Compound & Symmetry & Method & Result \\
\hline
KIn$_{5}$Br$_{6}$ & C2/m & HSE & calculated lowest direct bandgap 2.17 eV; calculated E$_{g}$^SOC 2.13 eV \\
C$_{24}$H$_{20}$AsI & I$\bar{4}$ & r²SCAN+rVV10 & formation energy from the elements 0.04 eV atom⁻¹ \\
Cs$_{3}$NdCr$_{3}$O$_{12}$ & C2/c & r²SCAN & NN Cr–O separation 1.61 Å; NN Nd–O separation 2.38 Å; NN Cs–O separation 3.00 Å \\
LaCo4Ga & P-6m2 & r²SCAN & free-carrier plasma frequency 3.90 eV; Fermi-surface rms average of v$_{F}$ 3.09 ×10⁵ m/s; bulk resistivity × electron mean free path 12.2 ×10⁻¹⁶ Ω m²; lowest free-carrier plasma energy 3.36 eV; ω$_{p}$,max 4.81 eV; figure of merit ρλ along the optimal transport axis 10.2 ×10⁻¹⁶ Ω m² \\
Ta$_{3}$V$_{4}$Sn & P4/mmm & r²SCAN & shear modulus of elasticity 75.0 GPa; Young's modulus E 196 GPa; Poisson's ratio 0.31; ρ 11.1 g/cm³; bulk modulus −V(∂P/∂V) 170 GPa; Ranganathan–Ostoja-Starzewski anisotropy index 0.13 \\
Mg5AgIn & P4/mmm & r²SCAN & CIELAB lightness 93; CIELAB a* 1; b* value 0.00; CIELAB chroma C* 1 \\
K6TeO6 & R-3 & HSE & calculated lowest direct bandgap 3.38 eV; calculated E$_{g}$^SOC 3.36 eV; calculated direct gap E$_{g}$,dir with spin-orbit coupling included 3.37 eV \\
BaAlSi$_{4}$O$_{3}$N$_{5}$ & Cmc2$_{1}$ & r²SCAN shifted to the HSE06 gap & photon energy at which the direct absorption coefficient reaches 1 μm⁻¹ 4.86 eV; calculated excess of the optical onset over the energy gap 0.31 eV; photon energy at which the direct absorption coefficient reaches 10 μm⁻¹ 6.31 eV; absorption coefficient at 589 nm from direct transitions 0.00 per μm; η$_{max}$ of an ideal 0.5 μm thick solar cell (direct transitions only) 0.0 % \\